Relaxed structures from a DFT study of Nb on Sn's site next to Zn on Sn's site in SnO2 (P42/mnm)

They can include metastable forms, forms that only their symmetry keeps from distorting, and reference structures, such as a clean host or a free molecule. Many lattices were held, and may come from another functional. Learned potentials proposed many of the starting structures, and made any amorphous part.

A supercell with the defect (1 Nb, 80 O, 38 Sn and 1 Zn atoms, net moment 1 μB), relaxed in HSE06:
120
Lattice="9.5191 -4.7596 -6.4013 -4.7596 -9.5191 6.4013 -9.5191 4.7596 -6.4013" pbc="T T T"
O 0.952 -0.951 -11.375
O 1.456 -3.3 -9.613
O -1.444 -1.437 -9.61
Zn 0.172 -0.172 -9.587
O -3.285 1.462 -9.6
O -3.851 -5.683 -7.997
O -0.916 -3.845 -7.996
O 3.831 -3.843 -8.01
Sn -2.345 -2.363 -8.031
Sn 2.373 -2.38 -7.991
O -3.823 -0.917 -8.003
O -5.67 0.927 -8.007
O 0.954 -0.954 -7.923
O -3.33 -8.086 -6.405
O -1.476 -6.225 -6.383
O 3.301 -6.216 -6.402
Sn -0.004 -4.77 -6.396
Sn 4.754 -4.753 -6.404
Sn -4.762 -4.734 -6.405
O -3.289 -3.286 -6.418
O 1.473 -3.331 -6.38
O 6.173 -3.263 -6.409
O -6.219 -1.461 -6.406
O -1.46 -1.427 -6.408
Sn -4.757 -0.008 -6.411
O -8.035 1.413 -6.406
O -3.29 1.457 -6.42
Nb -4.766 -9.51 -6.284
Sn 0.083 -0.083 -6.349
O -5.721 -8.557 -5.034
O -0.939 -8.603 -4.796
O 3.83 -8.599 -4.808
Sn -2.413 -7.152 -4.775
Sn -7.162 -7.109 -4.813
Sn 2.377 -7.139 -4.801
Sn 7.162 -7.115 -4.779
O -3.853 -5.675 -4.813
O 0.917 -5.686 -4.796
O 5.692 -5.669 -4.811
O -5.681 -3.825 -4.795
O -0.918 -3.824 -4.803
O 3.848 -3.847 -4.787
Sn -7.143 -2.378 -4.802
Sn -2.379 -2.375 -4.807
Sn 2.398 -2.405 -4.785
O -8.606 -0.931 -4.801
O -3.83 -0.922 -4.805
O -5.66 0.909 -4.803
Sn -7.115 2.347 -4.811
O 0.949 -0.949 -4.734
O -1.465 -10.985 -3.213
Sn -0.003 -9.533 -3.205
Sn 4.758 -9.511 -3.204
O -3.339 -8.063 -3.207
O 1.453 -8.067 -3.206
O 6.215 -8.068 -3.204
O -6.216 -6.223 -3.199
O -1.464 -6.205 -3.202
O 3.304 -6.22 -3.201
Sn -4.755 -4.757 -3.203
Sn -0.007 -4.761 -3.199
Sn 4.771 -4.769 -3.198
Sn -9.562 -4.721 -3.208
O -8.076 -3.293 -3.201
O -3.299 -3.298 -3.201
O 1.461 -3.313 -3.186
O -10.985 -1.451 -3.204
O -6.216 -1.456 -3.202
O -1.458 -1.453 -3.193
Sn -9.521 0.005 -3.204
Sn -4.749 -0.006 -3.198
O -3.282 1.446 -3.204
Sn 2.389 -11.9 -1.598
O 0.923 -10.446 -1.611
O -5.705 -8.575 -1.558
O -0.927 -8.61 -1.603
O 3.835 -8.588 -1.608
Sn -2.403 -7.169 -1.63
Sn -7.215 -7.055 -1.608
Sn 2.371 -7.142 -1.605
O -3.844 -5.677 -1.601
O 0.912 -5.694 -1.604
O -8.628 -5.63 -1.608
O -10.468 -3.824 -1.59
O -5.688 -3.834 -1.604
O -0.915 -3.827 -1.595
Sn -11.909 -2.361 -1.595
Sn -7.144 -2.375 -1.602
Sn -2.376 -2.381 -1.597
Sn 2.369 -2.376 -1.592
O -8.605 -0.927 -1.602
O -3.826 -0.917 -1.593
O 0.905 -0.905 -1.545
O -1.436 -10.998 0.021
O 3.268 -10.923 -0.006
Sn -0.001 -9.526 -0.007
O -3.341 -8.051 -0.008
O 1.453 -8.064 0
O -10.943 -6.243 -0.004
O -6.214 -6.216 -0.019
O -1.477 -6.227 -0.019
Sn -0.007 -4.776 -0.004
Sn -9.537 -4.742 0.013
Sn -4.751 -4.743 -0.005
O -8.07 -3.296 0
O -3.29 -3.283 0.011
O -1.425 -1.433 -0.006
O 0.909 -10.418 1.618
O -5.658 -8.619 1.604
O -0.948 -8.589 1.583
Sn -7.118 -7.154 1.593
Sn -2.395 -7.126 1.592
O -8.587 -5.688 1.592
O -3.848 -5.678 1.595
O -0.918 -3.837 1.589
O -1.458 -10.974 3.215
Sn -4.761 -9.515 3.241
O -3.307 -8.054 3.208
O -6.203 -6.228 3.197
O -5.666 -8.609 4.858
